{"compound": "ABW-type LiZnAsO4·H2O", "method": "r2SCANh", "heat of formation [eV per atom]": -1.6}
{"compound": "LuSnSbO6", "space_group": "P312", "system": "temperature: 300", "method": "HSE06", "lattice thermal conductivity along the c axis at room temperature (BTE, HSE06) [W/(m·K)]": 11.75}
{"compound": "dicalcium manganate (Ca2MnO4)", "space_group": "I4/mmm", "system": "gap: own, wavelength: 248, period: 100, width: 30, height: 150", "method": "r2SCAN with the gap of ABINIT's r2SCAN, with independent particles", "Re(ñ) of the film at 248 nm": 2.01, "k_film(248 nm)": 0.69}
{"compound": "Sc4Zn3Ga", "space_group": "R-3m", "method": "Meep, on r2SCAN", "contrast of the reticle's dense line/space pattern [%]": 91.2, "mask-induced best-focus difference between two pitches [nm]": 11.2}
{"compound": "Hf3SnC", "space_group": "Cmcm", "method": "r2SCAN", "TDDFT reflectance at 58.4 nm [%]": 4.85, "TDDFT reflectance at 30.4 nm [%]": 2.97, "1/α at 58.4 nm (TDDFT) [nm]": 23.9, "1/α at 30.4 nm (TDDFT) [nm]": 7.0}
{"compound": "K2Nb3Cl9", "space_group": "C2/m", "method": "HSE06", "net spin moment [μ_B/atom]": 0.0}
{"compound": "BaYCuS3", "space_group": "Cmcm", "method": "AMSET without the carriers' screening of phonons (r2SCAN's bands fitted to HSE06's, with spin-orbit coupling)", "AMSET-calculated electron mobility μ_e at 600 K [cm2/V·s]": 11, "(S²σ)_max (n-type, T = 600 K, AMSET) [μW/(cm K²)]": 3.6, "Seebeck coefficient calculated with AMSET at 600 K and an electron concentration of 10¹⁹ cm⁻³ [μV K⁻¹]": -320, "maximum n-type thermoelectric figure of merit at 600 K for an assumed κ_L": 0.17, "AMSET electron mobility along the second-best axis at 600 K [cm2/V·s]": 8, "polar optical phonon scattering rate of electrons in the pure crystal at 600 K [per ps]": 288.6}
{"compound": "Gd3FeO6", "space_group": "Cmc21", "method": "Boltzmann equation in r2SCAN", "remark": "without scattering by spins", "max-to-min anisotropy ratio of the phonon thermal conductivity at room temperature from r²SCAN BTE calculations": 1.60, "r2SCAN BTE phonon thermal conductivity κ_ph in the direction of poorest heat conduction at room temperature [W/(m·K)]": 3.73, "mean phonon thermal conductivity at room temperature calculated with the r2SCAN functional [W/(m·K)]": 4.68}
{"compound": "La3Al2O7", "space_group": "I4/mmm", "method": "r2SCAN", "mean atomic volume [A^3/atom]": 12}
{"compound": "barium calcium tungstate (Ba2CaWO6)", "space_group": "I4/m", "system": "temperature: 300", "method": "HSE06", "lattice thermal conductivity along the most conductive direction at room temperature from the Boltzmann transport equation with HSE06 [W/(m·K)]": 1.43, "orientation-averaged phonon thermal conductivity at room temperature excluding phonon-isotope scattering (BTE with the HSE06 hybrid functional) [W/(m·K)]": 1.38, "τ_4ph⁻¹/τ_tot⁻¹ for heat-carrying phonons at room temperature (HSE06, Boltzmann equation) [%]": 28.0, "Λ_50 at room temperature (phonon BTE, HSE06) [nm]": 1.6, "κ_L along a at room temperature (HSE06, BTE) [W/(m·K)]": 1.35, "HSE06-BTE κ_l ∥ b at room temperature [W/(m·K)]": 1.35}
{"compound": "Ba4Zr3O10", "space_group": "I4/mmm", "method": "Boltzmann equation in r2SCAN", "proportion of κ_L due to wave-like phonon tunnelling at room temperature (Boltzmann equation, r2SCAN) [%]": 18.35, "max-to-min anisotropy ratio of the phonon thermal conductivity at room temperature from r²SCAN BTE calculations": 1.70, "r2SCAN BTE phonon thermal conductivity κ_ph in the direction of poorest heat conduction at room temperature [W/(m·K)]": 2.08, "average relative linewidth ⟨Γ/ω⟩ at room temperature from the r2SCAN phonon Boltzmann equation [%]": 4.94, "mean phonon thermal conductivity at room temperature calculated with the r2SCAN functional [W/(m·K)]": 3.05}
{"compound": "ZrNi3Ge2", "space_group": "C2/m", "method": "r2SCAN+rVV10", "density [g/cm³]": 8.33, "energy above the convex hull of competing phases [meV/atom]": 20, "cohesive energy per atom [eV per atom]": 5.37, "DOS at the Fermi level [per eV per atom]": 0.50}